We ran BEEF-vdW on Zr3TiAg2Cu2 (I4mm, No. 107) and found that its density of states within about 0.4 eV of the Fermi level is 0.624 states/eV per atom and its energy of mixing from Ti2AgCu and Zr2AgCu in the P4mm structure is 16.35 meV/atom.

We ran DFT (r2SCAN) on BaSrAu (P2/m) and found that its density of states within about 0.4 eV of the Fermi level is 0.826 states/eV per atom and its highest zone-centre vibration of the computed cell is 106.7 cm⁻¹.

When AuAl (P4/nmm, No. 129) is calculated with r2SCAN+SOC, the density of states within about 0.4 eV of the Fermi level is 0.260 states/eV per atom.

When NiIn (P63/mmc) is calculated with DFT (r2SCAN), the density of states within about 0.4 eV of the Fermi level is 0.551 states/eV per atom and the highest zone-centre vibration of the computed cell is 225.8 cm⁻¹.

We ran DFT (LDA) on CsCl-type RuAl and found that its density of states within about 0.4 eV of the Fermi level is 0.769 states/eV per atom.

We ran DFT (r2SCAN) on ordered Ba0.5Ca0.5N2 (C2, No. 5) and found that its density of states within about 0.4 eV of the Fermi level is 0.469 states/eV per atom and its highest zone-centre vibration of the computed cell is 1609 cm⁻¹.

When Fe3Ni3Zn2C2 (Fmmm) is calculated with TM, the density of states within about 0.4 eV of the Fermi level is 0.683 states/eV per atom, the spin polarisation near the Fermi level is -5.47 % and the largest spin moment on one atom is 1.935 μB.

We ran rVV10 on monteponite (CdO) and found that its density of states within about 0.4 eV of the Fermi level is 0.330 states/eV per atom and its highest zone-centre vibration of the computed cell is 393.7 cm⁻¹.

We ran rVV10 on VCrSe4 (P2/m, No. 10) (remark: doubtful: two programs disagree under rVV10) and found that its density of states within about 0.4 eV of the Fermi level is 0.679 states/eV per atom, its spin polarisation near the Fermi level is -7.24 % and its energy of mixing from VSe2 and CrSe2 in the P-3m1 structure is 10.79 meV/atom.

When SrNiC (P4_2/mmc, No. 131) is calculated with vdW-DF-cx, the density of states within about 0.4 eV of the Fermi level is 0.477 states/eV per atom.

When SrNi2SiGe (Fmm2, No. 42) is calculated with BEEF-vdW, the density of states within about 0.4 eV of the Fermi level is 0.642 states/eV per atom.

We ran optB86b-vdW on Ba3Hf3Sb2P4 (P-1) and found that its density of states within about 0.4 eV of the Fermi level is 0.274 states/eV per atom.

We ran HSE12s on MgIn2Sc3Cu6 (Immm, No. 71) and found that its density of states within about 0.4 eV of the Fermi level is 0.385 states/eV per atom and its energy of mixing from MgScCu2 and InScCu2 in the Fm-3m structure is 4.345 meV/atom.

We ran HSE12s on Sc6SnSiO2 (Fm-3m) and found that its density of states within about 0.4 eV of the Fermi level is 0.793 states/eV per atom, its highest zone-centre vibration of the computed cell is 476.0 cm⁻¹ and its energy of mixing from Sc3SnO and Sc3SiO in the Pm-3m structure is 13.14 meV/atom.

When WRu (P-1, No. 2) is calculated with r2SCAN+SOC, the density of states within about 0.4 eV of the Fermi level is 0.726 states/eV per atom.

When NbTa2Ru3 (Cmmm, No. 65) is calculated with hybrid DFT (HSE06), the density of states within about 0.4 eV of the Fermi level is 0.510 states/eV per atom, the shear modulus (Hill average) is 102.0 GPa, the Young's modulus (Hill average) is 268.7 GPa, the highest zone-centre vibration of the computed cell is 230.2 cm⁻¹, the Poisson's ratio (Hill average) is 0.317 and the longitudinal speed of sound in a polycrystal is 5.353 km/s.